{"formula": "pristine MgO (100) facet", "case": "surface Mg atom (bonded to 5 O, and to B of the adsorbate; level with the adsorbate-free surface's top heavy atom; one of 2 alike) beside reacted B2H6 (rearranged), adsorption density 0.71 nm⁻²", "xc": "r2SCAN on r2SCAN+rVV10 geometries", "remark": "other products may be lower", "Mg Bader charge (ground state) [e]": 1.67, "Bader charge on core-ionised Mg, counting the hole's positive charge [e]": 2.27}
{"formula": "the intermediate in the aqueous cleavage of the Si-H bond of Si(OH)3-H by HF with H3O⁺", "case": "3 further explicit waters, etchant at 1 mol/L, its parts already together, associative path; at this point: adduct", "xc": "B3LYP-D4/C-PCM", "Si-H bond distance (bond to the leaving group) [angstrom]": 1.482, "d(Si–F) of the new bond [angstrom]": 1.743, "angle subtended at the central atom by the added group and the leaving group [°]": 89}
{"formula": "SiH2I2 on the Si-terminated (10-12) surface of TaSi2 precovered with 15.7 F/nm²", "case": "lateral cell area: 1.53 nm²", "xc": "rev-vdW-DF2", "remark": "this method missed its lab check on clean surfaces; the surface itself rearranges; it may split as it lands; the layer has a lower arrangement that the search missed; the search may have missed a lower arrangement of the layer; may include a further rebuilding of the surface", "adsorption energy ΔE_ads (exothermic negative) [eV]": -0.52}
{"formula": "Ge vacancy near the interface of a pseudomorphic Ge layer grown on Si(001)", "case": "2.2 Å into the Ge from interface 1, Ge coordination 4", "xc": "r²SCAN", "remark": "one site in one model; one charge is only metastable; the same calculation in HSE06 missed its lab check", "0/-1 trap level above the germanium valence band edge [eV]": -0.16}